solid Al(C9H19N)(C3HF6O)3 (C9H19N has SMILES CC1(C)CCCC(C)(C)N1, C3HF6O has SMILES [O-]C(C(F)(F)F)C(F)(F)F), molecular crystal, space group P21/c, 4 formula units per primitive cell, hypothetical packing copied from the In analogue by rev-vdW-DF2 → volumetric mass density 1.726 g/cm³, lattice parameter along the unique axis 10.996 angstrom
cubic BAs (F-43m), interstitial Zn, charge +2, no free-carrier scattering, 1e20 defects/cm³ by HSE06 (partly with r2SCAN force constants) + T-matrix and Boltzmann transport (remark: the same calculation in r2SCAN missed its lab check on dopants that give free carriers) → lattice thermal conductivity reduction at 300 K 92 %, extra thermal resistivity at T = 300 K 6.7 m K/kW
the reaction Si(CH3)3(N(C(CH3)(NCH(CH3)2))(CH(CH3)2))* → iPr-amd* + Si(CH3)3* on Co(0001), iPr-amd: N,N'-diisopropylacetamidinate by rev-vdW-DF2 (remark: this method missed its lab check) → activation energy from the adsorbed reactant 1.45 eV, TS energy vs. gas-phase reactant 0.50 eV
YSi (Cmcm), 0.2 at.% excess Si by PBEsol + transition-state theory with r2SCAN vibrations (remark: the same calculation in r2SCAN missed its lab check on diffusion in compounds; a lower path may exist) → Ea of the formula-unit net-transport diffusivity (not tracer) at 300 °C, ∥ b 2.89 eV, log10 of the mass-transport (not tracer) diffusion coefficient of whole formula units in cm²/s at 100 °C along the b axis -41.1, log10 of the mass-transport (not tracer) diffusion coefficient of whole formula units in cm²/s at 300 °C along the b axis -27.4, log10 of the mass-transport (not tracer) diffusion coefficient of whole formula units in cm²/s at 400 °C along the b axis -23.7
a-Si3N4 with 4.3 NH2/nm² and 4.3 NH/nm², reaction N-H* + Mo(NtBu)2(NMe2)2 → N-Mo(NtBu)2(NMe2)* + HNMe2 (Mo(NtBu)2(NMe2)2 = bis(tert-butylimido)bis(dimethylamido)molybdenum) at a full inhibitor layer of acetic acid (bound by AcOH + NH2* → C2H3O2* + NH3; 4.3 per nm²), less one molecule per cell,, 1.16 nm² cell by optB88-vdW//r2SCAN+rVV10 (remark: not checked against measurements; its edge-sharing tetrahedra may be unusually reactive; one patch of a glass that a learned potential made; the slab has a lower form) → reaction energy before product desorption, relative to the separated reactants 0.08 eV
O2 adsorbate on the N/Ti-terminated TiN(100) facet by RPBE//rev-vdW-DF2 (remark: the same calculation in rev-vdW-DF2 missed its lab check on binding energies) → ΔG of adsorption at 200 °C and a pressure of 10 Pa, harmonic adsorbate model -1.15 eV, ΔG of adsorption at 300 °C and a pressure of 10 Pa, harmonic adsorbate model -0.89 eV, ΔG of adsorption at 400 °C and a pressure of 10 Pa, harmonic adsorbate model -0.64 eV
one Y atom on free-standing graphene with a 21.8° tilt boundary of pentagons and heptagons, where it lands by r2SCAN+rVV10 (remark: the spin state depends on the k-mesh) → Hirshfeld magnetic moment of Y 0.60 μ_B, net magnetic moment (spin) 0.98 μ_B
gas-phase reaction GeCl → Ge + Cl by a collision-limit estimate on ωB97M-V//PBE0-D3(BJ) (remark: not checked against measurements) → upper bound on log10(k∞/s⁻¹) at 200 °C -28.6, upper bound on log10(k∞/s⁻¹) at 300 °C -21.0, upper bound on log10(k∞/s⁻¹) at 400 °C -15.7